Calculated properties

## Tm/GaAs(110) Schottky contact
r²SCAN with HSE06 band edges results
remark: this method failed a lab check: a barrier's change between two contacts on one III–V crystal; this method failed a lab check: a barrier's change between two nitrides or other such compounds on Si or Ge; 4f levels left out
Φ_Bn: 0.383 eV
Φ_Bp: 0.843 eV
measured: Tm on GaAs: Schottky barrier for electrons = 0.72 eV (film, 1e+16 carriers per cm³, MOCVD-grown GaAs, metal deposited in UHV, I-V)

## orthorhombic SrZrO3(010) contacted by α-Al(100)
r²SCAN+rVV10 with HSE06 band edges results
remark: this method failed a lab check: a barrier's change between two metals on one substrate
Φ_Bn: 1.13 eV
Φ_Bp: 4.17 eV

## 4H SiC(11-20) contacted by hexagonal Zr(10-10)
r²SCAN+rVV10 with HSE06 band edges results
remark: this method failed a lab check: a barrier's change between two metals on one substrate
Φ_Bn: 1.55 eV
Φ_Bp: 1.59 eV

## tetragonal ZrO2(001) contacted by fcc Au(111)
r²SCAN+rVV10 with HSE06 band edges results
remark: this method failed a lab check: a barrier's change between two metals on one substrate
Φ_Bn: 1.38 eV
Φ_Bp: 4.32 eV
measured: Au on ZrO2: Schottky barrier for electrons = 3.5 eV (ALD film on (100) Si, internal photoemission)

## Ir(111) on ZnO(10−10) (wurtzite structure)
r²SCAN+rVV10 with HSE06 band edges results
Φ_Bn: 0.559 eV
measured: Ir on ZnO: Schottky barrier for electrons = 0.54 eV ((000-1) face, O-polar, ideality factor 1.66, I-V)

## cubic ZnGa2O4(100) contacted by CsCl-type NdHg(100)
r²SCAN+rVV10 with HSE06 band edges results
remark: this method failed a lab check: a barrier's change between two metals on one substrate; 4f levels left out
Φ_Bn: 0.234 eV
Φ_Bp: 4.18 eV

## ScSi/Ge(110) Schottky contact
r²SCAN with HSE06 band edges results
Φ_Bn: 0.440 eV
Φ_Bp: 0.213 eV

## trigonal Nd2O2S(0001) contacted by face-centered cubic Ag(111)
r²SCAN+rVV10 with HSE06 band edges results
remark: this method failed a lab check: a barrier's change between two metals on one substrate; 4f levels left out
Φ_Bn: 1.70 eV
Φ_Bp: 2.19 eV

## orthorhombic Cs2S3(110) contacted by bcc Nb(110)
r²SCAN+rVV10 with HSE06 band edges results
remark: this method failed a lab check: a barrier's change between two metals on one substrate
Φ_Bn: 1.91 eV
Φ_Bp: 0.506 eV

## C-type Gd2O3(110) contacted by tetragonal TiAl3(112)
r²SCAN+rVV10 with HSE06 band edges results
remark: this method failed a lab check: a barrier's change between two metals on one substrate; 4f levels left out
Φ_Bn: 1.72 eV
Φ_Bp: 3.67 eV

## monoclinic ZrO2(110) contacted by α-Al(100), fit 2
r²SCAN+rVV10 with HSE06 band edges results
remark: this method failed a lab check: a barrier's change between two metals on one substrate
Φ_Bn: 0.915 eV
Φ_Bp: 4.29 eV
measured: Al on ZrO2: Schottky barrier for electrons = 1.6 eV (film, internal photoemission)

## a-Nd0.6Hf0.4O1.7 on top of 4H-SiC
r²SCAN with hybrid band edges results
remark: a learned potential made the glass; this method failed a lab check: barrier for electrons; 4f levels left out
ΔE_c (Nd0.6Hf0.4O1.7 relative to 4H-SiC): 0.259 eV

## Fm-3m TbTe(100) on Pm-3m PbTiO3(100)
r²SCAN+rVV10 with HSE06 band edges results
remark: this method failed a lab check: a barrier's change between two metals on one substrate; 4f levels left out
Φ_Bn: -0.0825 eV
Φ_Bp: 2.79 eV

## orthorhombic GeSe(100) contacted by cubic TiN(100)
r²SCAN+rVV10 with HSE06 band edges results
remark: this method failed a lab check: a barrier's change between two metals on one substrate
Φ_Bn: 0.161 eV
Φ_Bp: 1.17 eV

## cubic GaSb(110) contacted by cubic NiAl(110)
r²SCAN+rVV10 with HSE06 band edges results
remark: this method failed a lab check: a barrier's change between two metals on one substrate
Φ_Bn: 0.356 eV
Φ_Bp: 0.258 eV

## monolayer TiS3 on Au(110)
r²SCAN+rVV10 with HSE06 band edges results
remark: this method failed a lab check: a barrier's change between two contacts, against spectra
Φ_Bn: 0.214 eV
Φ_Bp: 0.901 eV

## cubic BN(110) contacted by orthorhombic Mo2C(010)
r²SCAN+rVV10 with HSE06 band edges results
remark: this method failed a lab check: a barrier's change between two metals on one substrate
Φ_Bn: 3.26 eV
Φ_Bp: 2.53 eV

## rhombohedral LaAlO3(11-20) contacted by tetragonal NbAs(103)
r²SCAN+rVV10 with HSE06 band edges results
remark: this method failed a lab check: a barrier's change between two metals on one substrate
Φ_Bn: 1.70 eV
Φ_Bp: 3.54 eV

## zircon-type NbBO4(110) contacted by cubic TiN(100)
r²SCAN+rVV10 with HSE06 band edges results
remark: this method failed a lab check: a barrier's change between two metals on one substrate
Φ_Bn: 0.423 eV
Φ_Bp: 3.88 eV

## tetragonal HfO2(101) contacted by orthorhombic Ag3Sn(100)
r²SCAN+rVV10 with HSE06 band edges results
remark: this method failed a lab check: a barrier's change between two metals on one substrate
Φ_Bn: 2.36 eV
Φ_Bp: 3.94 eV

## tetragonal Ba2HfS4(001) contacted by bcc K(100)
r²SCAN+rVV10 with HSE06 band edges results
remark: this method failed a lab check: a barrier's change between two metals on one substrate
Φ_Bn: -0.448 eV
Φ_Bp: 2.07 eV

## Ni on GaP(001)
r²SCAN with HSE06 band edges results
remark: this method failed a lab check: a barrier's change between two contacts on one III–V crystal; this method failed a lab check: a barrier's change between two nitrides or other such compounds on Si or Ge
Φ_Bn: 1.19 eV
Φ_Bp: 1.05 eV
measured: Ni on GaP: Schottky barrier for electrons = 1.27 eV (300 K, n-type, highest reported value)

## Pb(001) on a LaOBr(001) substrate
r²SCAN+rVV10 with HSE06 band edges results
Φ_Bn: 1.26 eV

## cubic K2PdCl6(100) contacted by cubic YSb(100)
r²SCAN+rVV10 with HSE06 band edges results
remark: this method failed a lab check: a barrier's change between two metals on one substrate
Φ_Bn: 0.467 eV
Φ_Bp: 1.67 eV